DFT results

compound & symmetry & system & method & remark & result \\
\hline
monoclinic Pd$_{4}$BiP & Cm & - & AM05 & doubtful: it includes the strain energy of another functional's geometry & excess enthalpy over a mechanical mixture of Cmc21 Pd$_{2}$P and Cmc21 Pd$_{2}$Bi 14.47 meV/atom \\
(1 1 0) tetragonal Ti$_{3}$Au$_{5}$ surface & P4/mmm & 4.8 Å film & DFT (PBEsol) & - & WF 4.67 eV \\
Hf2Zr3C2N3 & R3m & B substituting for C (next to 3 Hf and 3 Zr), 1 in 8 & DFT (PBEsol) & - & N(E) within ~0.4 eV of E$_{F}$ 0.236 states/eV per atom \\
monoclinic BiSb$_{3}$Se$_{4}$Te$_{2}$ & Cm & two-dimensional structure, 3 layers & r2SCAN+D3(BJ) & doubtful & electron affinity (EA) 4.72 eV \\
monoclinic Ca$_{5}$Al$_{4}$ & C2/m & point defect $\mathrm{Si_{Al}}$ (next to 1 Al), 1 in 16 & r2SCAN meta-GGA & - & length of lattice vector a 11.07 Å; lattice constant b 4.795 Å; length of lattice vector c 10.78 Å; mean nearest-neighbor distance d$_{NN}$ of the dopant site 2.540 Å; ΔV$_{atom}$/V$_{atom}$ -0.969 % \\
Mo$_{3}$S$_{2}$Se$_{4}$ & - & two-dimensional structure & EV93 & doubtful & electron affinity (EA) 3.27 eV \\
(1 0 0) tetragonal NaAg$_{2}$AsO$_{4}$ surface & I$\bar{4}$2m & 4.9 Å film & HSE06 hybrid DFT & - & mean distance to the closest neighbouring atom 1.882 Å; separation of the film's two opposite outermost atomic planes 3.574 Å; minimum distance between any two atoms 1.665 Å \\
RuIr$_{2}$Co & - & slab cut parallel to the (100) plane, about 8 Å thick ({110} on the underlying tetragonal axes) & DFT (PBEsol) & doubtful & N(E) within ~0.2 eV of E$_{F}$ 1.567 states/eV per atom; spin polarization P close to the Fermi level -7.15 %; highest spin magnetic moment among all atomic sites 1.471 Bohr magnetons \\
monoclinic PbSnSSe & P2$_{1}$/m & point defect $\mathrm{Br_{Se}}$, 1 in 8 & DFT (PBEsol) & - & substitution energy E$_{sub}$ -0.02 eV \\
(0 1 0) monoclinic TiGa$_{2}$F$_{8}$ surface & C2/m & 10.3 Å film & HSE06 hybrid DFT & - & computed minimum direct band gap 2.414 eV \\
orthorhombic TiRh$_{6}$Al$_{5}$ & Cmmm & - & PET-MAD-S 1.6 (machine-learned potential) & without LO-TO splitting & highest optical phonon frequency at Γ 391 1/cm \\
trigonal In$_{2}$GaSe$_{2}$S & P3m1 & point defect $\mathrm{Br_{Se}}$ (site 2 of 4), 1 in 16 & rVV10 & doubtful & total spin moment per cell 0.333 Bohr magnetons; highest spin magnetic moment among all atomic sites 0.043 Bohr magnetons \\
(1 0 0) B19 NbPt surface & - & 4.6 Å film & r2SCAN meta-GGA & - & surface energy per unit area 2.18 J m⁻² \\
cubic Cu$_{6}$MoO$_{8}$ & Pm$\bar{3}$ & point defect $\mathrm{He_{i}}$ (q = 0), 30-atom cell & HSE06 hybrid DFT & - & total spin moment per cell 16 Bohr magnetons; highest spin magnetic moment among all atomic sites 1.403 Bohr magnetons \\
monoclinic Ta$_{5}$Nb$_{3}$N$_{6}$ & C2/m & - & DFT (PBEsol) & - & N(E) within ~0.4 eV of E$_{F}$ 0.352 states/eV per atom; isotropic shear modulus μ (Hill approximation) 156.4 GPa; Young's modulus (Voigt–Reuss–Hill average) 403.7 GPa; highest Γ-point phonon frequency of the simulation cell 634.5 1/cm; excess enthalpy over a mechanical mixture of I4/mmm Nb$_{4}$N$_{3}$ and I4/mmm Ta$_{4}$N$_{3}$ 0.333 meV/atom; Poisson's ratio (Voigt–Reuss–Hill average) 0.290 \\
tetragonal In$_{4}$AlP$_{4}$As & I$\bar{4}$m2 & - & HSE03 & - & computed minimum direct band gap 1.409 eV; directionally averaged hole effective mass (harmonic mean) 0.207 m_0 \\
(1 0 0) monoclinic Co$_{3}$PtNi$_{2}$ surface & C2/m & 11.4 Å film & DFT (PBEsol) & - & surface energy per unit area 2.46 J m⁻² \\
4Ha-tantalum diselenide & - & point defect $\mathrm{Sb_{Ta}}$ (site 1 of 3), 1 in 12 & rVV10 & - & N(E) within ~0.4 eV of E$_{F}$ 0.645 states/eV per atom \\
(1 0 1) tetragonal W$_{4}$Rh$_{5}$Zn surface & P4/mmm & 10.9 Å film & r2SCAN+SOC & - & N(E) within ~0.2 eV of E$_{F}$ 0.670 states/eV per atom \\
cubic V$_{6}$RhPt & Pm$\bar{3}$ & point defect $\mathrm{Pd_{Rh}}$, 1 in 4 & DFT (PBEsol) & - & substitution energy E$_{sub}$ 0.73 eV \\
(10$\bar{1}$0) trigonal SrLa$_{2}$ surface & P$\bar{3}$m1 & 6.6 Å film & HSE12s & - & WF 2.68 eV \\
tetragonal In$_{3}$SbSe$_{2}$ & I4/mmm & point defect $\mathrm{v_{Sb}}$ (q = 0), 30-atom cell, from the pure elements & r2SCAN meta-GGA & - & defect formation energy 1.03 eV \\
(0 0 1) orthorhombic Sc$_{5}$ZrRu$_{6}$ surface & Immm & 20.2 Å film & DFT-LDA & doubtful: it includes the strain energy of another functional's geometry & surface energy per unit area 2.31 J m⁻² \\
KSnBr3 & Cmcm & (100) surface, 8.6 Å film & HLE16 & - & valence band maximum below the vacuum level 6.47 eV \\